Simulation summary

## the reaction acac* + O* → CH3C(O)CC(CH3)O* + OH* on Mo(110), acac: acetylacetonate
harmonic transition-state theory on optB88-vdW//rev-vdW-DF2 results
remark: the same calculation in rev-vdW-DF2 missed its lab check on barriers
log10 of the forward rate constant in s⁻¹ (200 °C, per site at unit coverages): -3.5
log10 of the forward rate constant in s⁻¹ (300 °C, per site at unit coverages): -0.6
log10 of the forward rate constant in s⁻¹ (400 °C, per site at unit coverages): 1.4
log10 of the backward rate constant in s⁻¹ (300 °C, per site at unit coverages): 4.2

## surface reaction SiC* → C* + Si* over the Al-terminated (110) plane of Al3Ta
harmonic transition-state theory on RPBE//rev-vdW-DF2 results
log10 of the forward rate constant in s⁻¹ (200 °C): -1.1
log10 of the forward rate constant in s⁻¹ (300 °C): 1.3
log10 of the forward rate constant in s⁻¹ (400 °C): 3.0
log10 of the backward rate constant in s⁻¹ (300 °C, per site at unit coverages): 12.0

## SiCl2N(CH3)2(ads) → SiClN(CH3)2(ads) + Cl(ads) on NiSi(111) with mixed Ni/Si termination
harmonic transition-state theory on rev-vdW-DF2 results
remark: this method missed its lab check on barriers
log10 of the forward rate constant in s⁻¹ (200 °C): 3.5
log10 of the forward rate constant in s⁻¹ (300 °C): 5.1
log10 of the forward rate constant in s⁻¹ (400 °C): 6.2

## reaction Ru(cyclo[C(CH(CH2)(CH3))CHCHC(CH3)CHCH])(chd)* → Ru(chd)* + cyclo[C(CH(CH2)(CH3))CHCHC(CH3)CHCH]* on Ru(10-15), chd: 1,3-cyclohexadiene
harmonic transition-state theory on rev-vdW-DF2 results
remark: this method missed its lab check on barriers; the barrier may be too low, as DFT didn't follow the whole path
log10 of the forward rate constant in s⁻¹ (200 °C): 11.8
log10 of the forward rate constant in s⁻¹ (300 °C): 12.0
log10 of the forward rate constant in s⁻¹ (400 °C): 12.2
log10 of the backward rate constant in s⁻¹ (300 °C, per site at unit coverages): 2.3

## CO2(a) → CO(a) + O(a) on the Rh(111) surface with a preadsorbed oxygen density of 9.9 atoms/nm², 1.01 nm² cell
harmonic transition-state theory on RPBE//rev-vdW-DF2 results
remark: the layer rearranges into a higher form than its reference, and a lower one may exist; the search may have missed a lower arrangement of the layer; the reactant is unbound in this method, so this means little
log10 of the forward rate constant in s⁻¹ (200 °C): -19.4
log10 of the forward rate constant in s⁻¹ (300 °C): -14.1
log10 of the forward rate constant in s⁻¹ (400 °C): -10.5

## the reaction MoO2Cl2* → MoO2Cl* + Cl* on Si-terminated tetragonal MoSi2(112)
harmonic transition-state theory on rev-vdW-DF2 results
remark: this method missed its lab check on barriers
log10 of the forward rate constant in s⁻¹ (200 °C): 10.9
log10 of the forward rate constant in s⁻¹ (300 °C): 11.2
log10 of the forward rate constant in s⁻¹ (400 °C): 11.4
log10 of the reaction probability per collision from the gas (300 °C): 0.0

## reaction cyclo[C(CH2CH3)(Si)CHCHCHCH]* → (EtCp)* + Si* on Si-terminated NiSi2(111)
harmonic transition-state theory on RPBE//rev-vdW-DF2 results
log10 of the forward rate constant in s⁻¹ (200 °C): 6.5
log10 of the forward rate constant in s⁻¹ (300 °C): 7.8
log10 of the forward rate constant in s⁻¹ (400 °C): 8.7
log10 of the backward rate constant in s⁻¹ (300 °C, per site at unit coverages): 1.4

## reaction Al(EtCp)(CH3)* → Al(CH3)* + (EtCp)* on Al/Ni-terminated NiAl(110)
harmonic transition-state theory on optB88-vdW//rev-vdW-DF2 results
remark: the same calculation in rev-vdW-DF2 missed its lab check on barriers
log10 of the forward rate constant in s⁻¹ (200 °C): 7.7
log10 of the forward rate constant in s⁻¹ (300 °C): 8.5
log10 of the forward rate constant in s⁻¹ (400 °C): 9.1
log10 of the backward rate constant in s⁻¹ (300 °C, per site at unit coverages): 10.0